Relaxed structures from a DFT study of these cases:
- an O vacancy with added H near the interface of amorphous ZrO2 on amorphous Al2O3
- an O vacancy near the interface of amorphous ZrO2 on amorphous Al2O3

They can include metastable forms and reference structures, such as a clean host or a free molecule. Learned potentials proposed many of the starting structures, and made any amorphous part.

A periodic cell (Al52HO157Zr40, charge +3), relaxed in r2SCAN:
250
Lattice="11 0 0 0 11 0 0 0 23.5601" pbc="T T T"
O 0.679 4.481 0.145
Al 3.252 7.111 0.113
Zr 10.989 6.528 0.162
Zr 1.09 9.437 0.349
Zr 4.611 2.208 0.417
O 9.584 3.068 0.524
O 7 7.215 0.496
O 2.303 0.116 0.569
O 3.699 5.395 0.583
Zr 8.111 1.749 0.823
O 10.038 8.265 1.017
Zr 7.975 8.872 1.05
Zr 4.443 9.958 1.071
O 1.601 7.537 1.322
O 8.545 10.889 1.425
O 4.327 7.759 1.457
O 0.825 1.915 1.642
O 7.416 4.973 1.57
O 6.272 9.778 1.784
Zr 5.347 5.774 1.858
O 4.319 1.033 1.995
O 4.979 3.643 1.996
Zr 10.972 3.761 2.136
O 10.181 5.838 2.103
O 0.718 9.824 2.358
O 6.948 1.595 2.612
Zr 2.057 0.578 2.739
O 3.303 9.84 2.78
O 1.621 4.301 3.004
Zr 10.616 8.084 2.995
O 8.479 8.91 3.101
Zr 8.297 5.351 3.345
Zr 2.967 7.914 3.305
O 3.943 6.138 3.403
O 6.644 6.713 3.351
Zr 7.416 10.743 3.435
Zr 5.174 2.36 3.564
O 9.474 3.608 3.568
O 1.206 7.082 3.958
O 9.06 0.771 4.109
O 3.305 1.55 4.115
O 6.918 3.935 4.183
O 0.941 0.822 4.403
O 9.39 6.964 4.376
O 5.987 9.564 4.443
Zr 2.65 4.941 4.529
O 4.373 3.863 4.707
Zr 7.437 7.939 4.845
O 10.866 9.014 4.899
Zr 8.316 2.505 4.967
O 6.449 1.474 5.193
O 3.415 8.313 5.304
Zr 10.385 10.887 5.42
O 1.738 3.415 5.627
O 8.394 9.76 5.573
O 7.511 5.993 5.67
Zr 2.344 1.469 5.925
Zr 5.821 4.725 5.944
Zr 10.973 7.168 5.919
O 1.651 5.916 6.107
Zr 4.785 9.525 6.136
O 9.981 1.948 6.22
O 10.239 5.243 6.332
O 4.131 0.493 6.41
O 4.21 5.902 6.458
O 7.679 3.492 6.691
O 6.49 8.348 6.65
O 1.295 10.928 6.668
O 4.841 3.33 7.22
Zr 0.808 4.209 7.23
O 1.105 8.139 7.342
Zr 5.8 1.519 7.435
Zr 8.464 5.292 7.441
Zr 2.943 7.005 7.483
Zr 7.837 9.697 7.532
O 9.94 10.463 7.519
O 9.319 7.462 7.582
O 7.794 0.814 7.654
O 1.64 2.382 7.947
O 6.406 5.402 7.942
O 5.848 10.4 7.923
O 3.735 8.831 7.998
Zr 9.578 1.583 8.183
Zr 0.79 9.933 8.305
O 10.073 3.702 8.367
O 1.572 5.642 8.538
Zr 5.089 4.393 9.023
O 4.138 1.163 9.118
O 6.223 2.602 9.18
O 8.627 5.618 9.44
O 0 0.743 9.516
O 8.39 9.277 9.527
Zr 4.418 10.124 9.509
O 3.928 6.323 9.565
Zr 9.552 7.525 9.684
O 2.239 10.536 9.728
Zr 2.295 1.939 9.832
O 3.218 3.783 9.787
O 0.143 8.789 9.907
O 8.879 2.161 10.037
O 5.769 8.509 10.267
Zr 9.611 4.006 10.389
Zr 2.024 5.492 10.507
O 5.965 0.028 10.686
O 0.829 3.77 10.652
O 10.683 6.118 10.826
Zr 5.545 1.978 11.003
O 5.685 4.147 11.035
O 2.127 7.508 11.108
Zr 7.291 9.609 11.202
Zr 4.368 7.421 11.288
Zr 10.139 0.857 11.415
Zr 1.637 9.398 11.386
O 3.754 9.389 11.422
O 3.65 1.777 11.594
O 8.637 7.636 11.697
O 1.221 1.493 11.835
O 8.256 0.305 11.958
O 8.389 4.81 12.01
O 10.038 2.76 12.149
Al 6.595 4.94 12.237
O 3.255 5.686 12.275
Al 9.657 6.174 12.315
O 6.09 6.642 12.311
O 10.913 10.087 12.302
Al 0.701 3.269 12.361
O 6.44 2.083 12.871
Al 2.647 1.362 13.012
O 0.068 5.065 13.005
O 6.997 9.129 13.188
Al 7.42 7.399 13.263
O 2.088 10.453 13.368
Al 8.092 1.363 13.486
O 2.004 3.145 13.559
O 9.836 0.796 13.849
Al 3.095 6.262 13.906
O 8.82 6.366 13.897
O 4.084 0.764 13.99
O 6.64 4.604 13.985
H 10.945 4.957 13.962
O 3.543 8.038 14.02
Al 0.288 10.672 14.05
Al 8.351 4.587 14.339
Al 5.593 1.557 14.38
O 8.665 2.859 14.434
Al 3.53 9.994 14.412
O 7.008 0.496 14.696
O 4.519 5.834 14.811
Al 6.837 9.743 14.86
O 6.709 7.367 15.009
O 0.914 1.202 15.056
Al 10.224 2.109 15.09
Al 1.638 3.929 15.12
O 2.008 5.692 15.212
Al 4.904 7.588 15.246
O 5.125 9.48 15.323
O 10.864 3.873 15.433
Al 5.548 4.588 15.376
O 10.808 9.622 15.384
O 5.301 2.846 15.558
O 8.209 9.201 15.838
O 2.923 10.546 15.988
O 8.408 5.145 16.062
Al 8.183 7.352 16.132
Al 2.196 1.147 16.3
O 2.52 3.002 16.257
O 9.956 7.07 16.42
O 9.646 1.228 16.508
Al 9.313 10.422 16.563
Al 10.218 5.208 16.675
Al 0.052 8.45 16.7
O 4.266 7.41 16.89
Al 2.285 6.213 17.023
O 5.886 4.883 17.121
O 5.17 0.701 17.221
Al 4.281 10.219 17.202
Al 5.496 2.346 17.318
O 1.611 7.868 17.338
O 0.737 5.441 17.516
O 7.232 2.798 17.57
Al 7.64 4.599 17.597
O 7.349 7.14 17.71
Al 8.524 1.641 17.787
O 10.352 9.698 17.815
O 8.014 10.968 17.819
O 2.436 1.406 17.999
Al 5.602 7.6 18.04
Al 2.584 3.244 18.053
O 9.587 4.326 18.134
O 3.201 5.094 18.057
O 5.578 9.342 18.161
O 2.985 9.996 18.463
O 4.412 3.078 18.593
Al 4.894 4.918 18.67
Al 2.117 8.585 18.898
Al 6.935 10.171 18.93
O 1.153 3.478 19.13
Al 0.164 4.989 19.232
O 7.615 5.07 19.309
O 9.133 2.028 19.36
O 5.286 6.543 19.381
Al 2.647 0.421 19.532
Al 8.004 6.905 19.49
Al 10.67 10.33 19.452
O 9.736 6.789 19.653
O 7.663 8.777 19.729
O 0.827 0.571 19.821
Al 8.818 3.802 19.831
O 0.653 8.926 19.83
O 1.133 6.196 20.155
O 3.035 7.872 20.19
O 6.665 0.391 20.262
Al 0.952 2.264 20.413
O 2.716 1.97 20.486
O 5.309 4.384 20.456
Al 3.943 3.172 20.648
Al 10.995 7.495 20.604
O 9.398 10.733 20.575
Al 8.232 1.238 20.735
O 10.271 4.207 20.753
O 3.709 10.593 20.82
Al 2.677 6.277 21.04
O 7.827 3.007 21.094
Al 5.674 6.038 21.201
O 7.245 6.891 21.21
O 2.955 4.496 21.379
Al 7.215 8.629 21.432
Al 3.936 8.831 21.415
Al 5.258 0.23 21.466
O 5.044 2.176 21.627
O 5.639 9.321 21.692
Al 6.358 3.416 21.869
O 4.295 6.92 21.971
O 0.402 2.374 22.112
O 0.039 8.037 22.298
Al 9.485 10.576 22.329
O 8.415 0.956 22.503
Al 10.309 3.819 22.562
O 6.309 5.021 22.615
O 8.363 9.242 22.607
O 1.913 6.329 22.685
O 9.366 5.474 22.933
Al 2.45 4.519 23.148
O 3.074 8.889 23.065
O 0.023 10.927 23.067
O 5.095 0.3 23.247
O 2.73 2.744 23.442
Al 1.24 1.497 23.48
O 6.559 2.667 23.528
Al 7.692 5.691 23.485

A periodic cell (Al52HO157Zr40, charge +1), relaxed in r2SCAN:
250
Lattice="11 0 0 0 11 0 0 0 23.5601" pbc="T T T"
O 0.687 4.494 0.145
Al 3.262 7.12 0.096
Zr 0.002 6.547 0.168
Zr 4.621 2.225 0.427
Zr 1.099 9.453 0.367
O 9.589 3.082 0.515
O 7.053 7.221 0.511
O 2.296 0.137 0.564
O 3.717 5.399 0.559
Zr 8.117 1.767 0.812
O 10.074 8.289 1.037
Zr 8.003 8.893 1.045
Zr 4.471 9.963 1.057
O 1.638 7.546 1.285
O 4.359 7.762 1.427
O 8.585 10.915 1.409
O 7.417 4.974 1.601
O 0.833 1.939 1.653
O 6.301 9.797 1.766
Zr 5.347 5.787 1.879
O 4.331 1.044 1.993
O 4.986 3.651 2.002
O 10.189 5.859 2.112
Zr 10.986 3.798 2.164
O 0.738 9.828 2.376
O 6.946 1.6 2.583
Zr 2.063 0.593 2.747
O 3.309 9.856 2.727
Zr 10.626 8.095 3.043
O 1.607 4.331 3.06
O 8.494 8.94 3.106
Zr 2.97 7.928 3.285
Zr 8.295 5.369 3.393
O 3.935 6.14 3.379
O 6.642 6.735 3.363
Zr 7.45 10.782 3.451
Zr 5.182 2.368 3.581
O 9.487 3.63 3.591
O 1.226 7.103 3.944
O 3.285 1.588 4.099
O 9.085 0.807 4.156
O 6.931 3.944 4.2
O 0.946 0.81 4.43
O 9.396 6.992 4.395
O 6.026 9.607 4.44
Zr 2.666 4.981 4.599
O 4.388 3.875 4.706
Zr 7.448 7.971 4.862
Zr 8.341 2.539 5.028
O 10.874 9.024 4.956
O 6.488 1.48 5.176
O 3.43 8.404 5.209
Zr 10.389 10.904 5.496
O 8.428 9.786 5.596
O 1.771 3.439 5.668
O 7.534 6.008 5.661
Zr 2.327 1.474 5.937
Zr 5.826 4.769 5.95
Zr 10.934 7.188 6.023
Zr 4.779 9.55 6.131
O 1.616 5.939 6.15
O 4.127 0.517 6.34
O 9.997 1.991 6.313
O 10.207 5.214 6.298
O 4.177 5.955 6.332
O 6.503 8.379 6.647
O 7.68 3.524 6.713
O 1.28 10.935 6.723
O 4.854 3.386 7.236
Zr 0.744 4.215 7.258
O 1.131 8.164 7.4
Zr 5.764 1.547 7.477
Zr 8.478 5.311 7.504
Zr 7.804 9.791 7.546
Zr 2.957 6.967 7.559
O 9.383 7.385 7.609
O 9.919 10.527 7.593
O 7.792 0.896 7.733
O 1.577 2.377 7.945
O 6.415 5.456 7.912
O 5.828 10.434 7.896
O 3.759 8.835 7.973
Zr 9.572 1.684 8.308
Zr 0.745 9.934 8.368
O 10.002 3.805 8.454
O 1.477 5.63 8.564
O 4.087 1.132 8.997
Zr 5.114 4.453 9.053
O 6.247 2.606 9.181
O 3.902 6.231 9.337
O 8.535 5.668 9.539
O 8.31 9.283 9.459
Zr 4.366 10.107 9.534
O 0.009 0.833 9.619
O 3.28 3.721 9.746
Zr 2.275 1.94 9.797
Zr 9.453 7.525 9.819
O 2.177 10.525 9.753
O 0.105 8.755 9.965
O 8.987 2.283 10.232
O 5.666 8.559 10.422
Zr 2.164 5.445 10.478
O 5.975 0.064 10.578
O 0.94 3.731 10.62
Zr 9.586 4.207 10.625
Zr 5.622 1.984 11.004
O 5.646 4.115 11.044
O 10.583 6.137 10.979
O 2.272 7.473 11.028
Zr 7.317 9.676 11.214
Zr 1.55 9.286 11.443
O 3.72 1.674 11.508
O 3.634 9.557 11.474
Zr 10.206 1.103 11.554
O 8.519 7.909 11.601
Zr 4.363 7.589 11.672
O 8.283 0.391 11.958
O 1.345 1.612 12.018
O 8.204 4.522 12.129
O 3.588 5.633 12.08
Al 6.478 4.902 12.308
O 6.19 6.63 12.321
O 10.944 10.29 12.263
O 10.301 3.056 12.407
Al 1.017 3.435 12.418
Al 10.703 6.499 12.722
Al 2.811 1.002 12.844
O 1.072 5.321 12.813
O 6.423 2.053 12.911
H 0.417 7.931 12.986
Al 7.616 7.39 13.109
O 6.995 9.127 13.189
O 2.102 10.36 13.432
Al 8.058 1.316 13.539
O 2.331 3.488 13.697
Al 2.846 5.352 13.654
O 9.124 6.313 13.668
O 3.925 8.168 13.739
O 4.216 0.583 13.863
O 9.829 0.815 13.854
Al 0.312 10.716 14.048
Al 8.416 4.546 14.091
O 6.634 4.566 14.053
Al 5.611 1.479 14.38
Al 3.652 9.913 14.419
O 8.595 2.812 14.462
O 4.397 5.606 14.614
O 7.006 0.421 14.738
O 6.766 7.295 14.905
Al 6.826 9.638 14.88
O 0.936 1.273 15.011
Al 4.896 7.34 15.037
Al 10.191 2.139 15.056
Al 1.532 3.937 15.267
O 2.015 5.649 15.286
O 10.791 3.855 15.418
Al 5.481 4.46 15.352
O 10.826 9.668 15.387
O 5.152 9.449 15.478
O 5.241 2.694 15.613
O 8.23 9.143 15.836
O 8.43 5.203 15.951
O 3.022 10.644 15.954
Al 8.196 7.274 16.08
Al 2.176 1.171 16.296
O 2.474 3 16.33
O 9.987 7.08 16.377
O 9.682 1.212 16.489
Al 9.316 10.401 16.547
Al 10.217 5.222 16.61
O 4.257 7.21 16.716
Al 0.074 8.451 16.673
Al 2.341 6.194 16.993
O 5.859 4.841 17.069
Al 4.32 10.193 17.189
O 1.627 7.852 17.326
Al 5.533 2.272 17.383
O 5.317 0.595 17.545
O 7.257 2.8 17.533
Al 7.649 4.627 17.504
O 0.74 5.418 17.494
O 7.333 7.086 17.643
Al 8.55 1.638 17.751
O 10.366 9.687 17.803
O 8.022 10.965 17.784
Al 5.564 7.497 17.905
O 2.473 1.381 18.001
Al 2.589 3.226 18.101
O 9.566 4.343 18.082
O 3.19 5.065 18.115
O 5.514 9.209 18.151
O 2.97 9.97 18.424
O 4.437 3.053 18.608
Al 4.909 4.881 18.661
Al 6.818 10.216 18.822
Al 2.097 8.572 18.889
O 1.121 3.446 19.13
Al 0.151 4.972 19.194
O 7.584 5.071 19.244
O 9.14 2.028 19.332
O 5.271 6.52 19.315
Al 7.971 6.939 19.427
Al 10.663 10.315 19.442
Al 2.664 0.397 19.511
O 9.7 6.817 19.622
O 7.638 8.836 19.643
O 0.84 0.545 19.812
Al 8.785 3.81 19.783
O 0.642 8.911 19.831
O 1.104 6.18 20.145
O 6.657 0.385 20.246
O 3.022 7.864 20.178
Al 0.951 2.233 20.41
O 2.72 1.964 20.467
O 5.299 4.392 20.468
Al 10.965 7.479 20.593
O 9.409 10.746 20.571
Al 8.223 1.233 20.7
Al 3.941 3.171 20.658
O 10.228 4.219 20.732
O 3.719 10.585 20.793
O 7.79 2.997 21.031
Al 2.663 6.268 21.014
O 7.227 6.946 21.135
Al 5.69 6.057 21.167
O 2.938 4.49 21.368
Al 7.228 8.686 21.354
Al 3.946 8.82 21.396
Al 5.261 0.233 21.457
O 5.043 2.183 21.628
O 5.642 9.332 21.691
Al 6.358 3.433 21.856
O 4.303 6.921 21.941
O 0.406 2.388 22.104
O 0.017 8.022 22.288
Al 9.482 10.599 22.326
O 8.413 0.982 22.48
Al 10.31 3.839 22.55
O 6.366 5.052 22.579
O 8.358 9.261 22.583
O 1.921 6.335 22.666
O 9.378 5.484 22.939
O 3.084 8.9 23.046
Al 2.454 4.53 23.141
O 0.023 10.934 23.066
O 5.098 0.319 23.237
O 2.736 2.756 23.44
Al 1.238 1.519 23.49
O 6.563 2.697 23.516
Al 7.715 5.682 23.526

A periodic cell (Al52HO157Zr40, charge +1), relaxed in r2SCAN:
250
Lattice="11 0 0 0 11 0 0 0 23.5601" pbc="T T T"
O 0.735 4.51 0.1
Zr 0.052 6.539 0.177
Zr 1.147 9.473 0.267
Zr 4.637 2.247 0.42
O 2.344 0.144 0.483
O 9.618 3.094 0.494
O 3.905 5.353 0.476
O 6.964 7.172 0.516
Zr 8.113 1.808 0.749
O 9.879 8.149 0.992
Zr 7.939 8.856 0.971
Zr 4.434 10 1.02
O 8.523 10.923 1.349
O 4.33 7.733 1.436
O 1.372 7.66 1.452
O 0.861 1.92 1.611
O 7.477 4.948 1.563
O 6.245 9.766 1.748
Zr 5.435 5.743 1.902
O 4.318 1.032 1.984
O 5.021 3.634 2.049
Zr 0.014 3.772 2.138
O 10.225 5.742 2.082
O 0.6 9.982 2.219
O 6.959 1.628 2.556
Zr 2.04 0.594 2.732
O 3.214 9.816 2.678
Zr 10.672 8.204 2.9
O 1.684 4.282 3.002
O 8.502 8.978 3.065
Zr 8.395 5.364 3.341
Zr 3.01 7.874 3.261
Zr 7.468 10.787 3.315
O 3.978 6.094 3.38
O 6.722 6.696 3.362
Zr 5.2 2.326 3.608
O 9.563 3.592 3.616
O 1.239 7.076 3.945
O 3.305 1.565 4.119
O 7.035 3.975 4.214
O 9.016 0.717 4.284
O 9.479 7.008 4.311
O 0.974 0.774 4.452
O 6.138 9.673 4.459
Zr 2.742 4.857 4.552
O 4.48 3.851 4.745
O 0.017 9.084 4.796
Zr 7.531 7.976 4.859
Zr 8.39 2.541 5.074
O 6.472 1.587 5.248
O 3.505 8.346 5.185
Zr 10.426 10.846 5.547
O 1.756 3.381 5.64
O 7.612 6.059 5.732
O 8.628 9.532 5.749
Zr 0.149 7.196 5.76
Zr 2.349 1.414 5.97
Zr 5.96 4.755 5.962
O 1.734 5.872 6.087
Zr 4.862 9.523 6.125
O 10.086 2.023 6.322
O 4.181 0.477 6.383
O 10.268 5.437 6.442
O 4.287 5.915 6.414
O 6.509 8.346 6.624
O 7.78 3.59 6.739
O 1.336 10.857 6.766
O 4.977 3.336 7.232
Zr 0.747 4.187 7.229
O 1.095 8.111 7.328
Zr 5.874 1.483 7.476
Zr 2.995 6.968 7.464
Zr 8.531 5.41 7.614
O 10.009 10.488 7.6
O 7.875 0.829 7.694
Zr 7.948 9.562 7.665
O 1.622 2.381 7.94
O 3.781 8.79 7.911
O 5.915 10.383 7.928
O 6.469 5.451 8.006
O 9.039 7.573 7.95
Zr 9.617 1.647 8.305
O 10.063 3.807 8.465
O 1.522 5.648 8.55
Zr 0.803 9.883 8.457
O 4.255 1.191 9.025
Zr 5.198 4.322 9.014
O 6.356 2.609 9.261
O 3.964 6.277 9.399
Zr 4.387 10.137 9.446
O 2.325 10.673 9.546
O 0.045 0.731 9.575
O 3.288 3.736 9.686
O 8.665 5.654 9.653
O 8.645 9.55 9.651
Zr 2.268 1.783 9.795
Zr 9.517 7.527 10.024
O 0.462 8.482 10.129
O 5.867 8.598 10.095
O 9.061 2.233 10.216
Zr 2.175 5.247 10.374
O 0.942 3.677 10.639
Zr 9.631 4.151 10.717
O 5.771 10.988 10.815
Zr 4.665 7.332 11.032
Zr 5.579 1.962 11.05
O 5.502 4.186 11.113
O 3.46 8.98 11.091
Zr 7.349 9.767 11.206
O 10.57 6.061 11.32
Zr 10.221 0.978 11.53
O 3.662 1.754 11.481
O 8.323 7.903 11.547
O 1.306 1.436 11.805
O 2.934 6.463 11.882
Zr 1.488 8.879 11.916
O 8.243 0.439 11.973
O 8.212 4.543 12.193
O 6.137 6.592 12.242
O 10.935 10.101 12.297
O 10.316 2.904 12.372
Al 1.046 3.248 12.427
Al 6.49 4.852 12.359
Al 2.753 1.202 12.934
O 6.423 2.112 12.915
Al 10.56 6.277 13.131
Al 7.441 7.505 13.12
O 6.84 9.208 13.124
O 1.228 4.935 13.179
O 0.908 7.499 13.266
O 2.086 10.42 13.421
Al 8.075 1.303 13.582
O 2.296 2.815 13.645
Al 2.501 6.454 13.721
O 4.242 0.544 13.751
O 9.854 0.775 13.817
H 10.018 4.905 13.838
O 8.925 6.934 13.898
O 3.449 8.139 14.029
Al 8.435 4.463 14.148
O 6.619 4.604 14.099
Al 0.295 10.689 14.117
Al 5.581 1.475 14.356
O 4.279 5.712 14.431
O 8.622 2.75 14.502
Al 3.56 9.974 14.462
O 6.97 0.415 14.728
Al 1.648 4.078 14.915
O 6.59 7.411 14.864
Al 6.759 9.614 14.87
O 0.869 1.17 15.1
Al 10.258 2.123 15.092
Al 4.764 7.407 15.055
Al 5.314 4.527 15.27
O 1.958 5.837 15.359
O 5.066 9.475 15.438
O 10.797 9.625 15.409
O 10.956 3.766 15.529
O 5.193 2.71 15.572
Al 8.311 7.232 15.782
O 8.202 9.146 15.779
O 8.483 5.178 15.885
O 3.066 10.836 15.956
Al 2.184 1.351 16.25
O 2.487 3.186 16.219
O 10.049 7.032 16.352
O 9.65 1.184 16.467
Al 9.28 10.379 16.538
Al 10.307 5.17 16.605
O 4.239 7.193 16.74
Al 0.057 8.429 16.694
O 5.79 4.875 16.994
Al 2.317 6.271 17.056
Al 4.314 10.27 17.166
Al 5.521 2.338 17.355
Al 7.611 4.777 17.442
O 1.633 7.934 17.367
O 7.242 2.878 17.512
O 7.405 7.005 17.499
O 5.348 0.64 17.616
O 0.743 5.512 17.6
O 7.985 -0.001 17.738
Al 8.512 1.674 17.688
Al 5.641 7.502 17.806
O 10.313 9.66 17.815
O 2.447 1.532 17.96
Al 2.522 3.379 18.011
O 9.563 4.396 18.085
O 5.5 9.218 18.054
O 3.172 5.157 18.183
O 2.969 10.065 18.403
O 4.404 3.115 18.575
Al 4.9 4.933 18.619
Al 6.745 10.291 18.732
Al 2.109 8.666 18.897
O 1.118 3.533 19.149
Al 0.108 5.049 19.237
O 7.571 5.119 19.226
O 9.141 2.028 19.271
O 5.348 6.568 19.255
Al 8.008 6.988 19.336
Al 10.651 10.358 19.404
Al 2.649 0.497 19.454
O 7.602 8.874 19.518
O 9.731 6.875 19.628
O 0.82 0.605 19.747
Al 8.759 3.814 19.706
O 0.66 8.983 19.861
O 6.652 0.395 20.226
O 3.019 7.891 20.168
O 1.063 6.198 20.288
Al 0.936 2.283 20.372
O 5.285 4.429 20.422
O 2.699 1.994 20.482
Al 8.221 1.244 20.637
Al 3.926 3.209 20.587
Al 10.975 7.553 20.619
O 9.4 10.75 20.553
O 10.175 4.216 20.72
O 3.712 10.632 20.762
O 7.748 2.982 20.939
Al 5.798 6.08 21.05
Al 2.672 6.29 21.012
O 7.294 7.023 21.081
Al 7.241 8.763 21.239
Al 3.974 8.881 21.325
Al 5.256 0.285 21.425
O 2.946 4.525 21.367
O 5.02 2.219 21.598
O 5.655 9.377 21.645
Al 6.346 3.456 21.782
O 4.405 6.939 21.854
O 0.418 2.408 22.083
O 0.111 8.082 22.331
Al 9.476 10.629 22.306
O 8.427 1.029 22.44
Al 10.331 3.861 22.517
O 6.468 5.073 22.463
O 8.335 9.291 22.54
O 2.056 6.403 22.766
O 9.419 5.517 22.929
O 3.175 8.883 23.03
O 0.034 10.947 23.028
Al 2.515 4.549 23.134
O 5.127 0.351 23.222
Al 1.273 1.533 23.44
O 2.76 2.777 23.448
O 6.56 2.747 23.476
Al 7.746 5.69 23.482
Al 3.581 7.079 23.488
